fluorite-type TiH2 by RPBE -> density of states within about 0.2 eV of the Fermi energy 0.566 states/eV per atom, mean magnitude of the group velocity on the Fermi surface 1.929 10⁵ m/s, direction-averaged ωp 2.927 eV, (ρλ)_avg over directions 10.69 10⁻¹⁶ Ω m²
V2Ir3Cu3 (P-4m2), at 15 GPa by WC -> density of states within about 0.2 eV of the Fermi energy 0.940 states/eV per atom
CoCu2 (Fm-3m, No. 225) by GGA-PBE -> density of states within about 0.2 eV of the Fermi energy 1.714 states/eV per atom, mean magnitude of the group velocity on the Fermi surface 1.539 10⁵ m/s, degree of spin polarisation around EF -77.38 %, maximum site-projected spin moment 1.413 μB
PbGeSi (Imma, No. 74) by GGA-PBE -> density of states within about 0.2 eV of the Fermi energy 0.331 states/eV per atom
GeTiCSn (Pmm2), -0.5% biaxial strain in the (001) plane by GGA-PBE -> density of states within about 0.2 eV of the Fermi energy 0.608 states/eV per atom, E(ε) − E(0) 0.252 meV per atom, mean in-plane normal stress in the tension-positive convention -0.451 GPa
SrSnPb2 (P4/mmm, No. 123), at 1 GPa by r²SCAN (remark: doubtful) -> density of states within about 0.2 eV of the Fermi energy 0.364 states/eV per atom, mean magnitude of the group velocity on the Fermi surface 5.047 10⁵ m/s
WSiAs (P4/nmm, No. 129), on the lattice of NbSiAs by GGA-PBEsol -> density of states within about 0.2 eV of the Fermi energy 0.512 states/eV per atom
A15 V3Pb (Pm-3n) by AM05 -> density of states within about 0.2 eV of the Fermi energy 1.480 states/eV per atom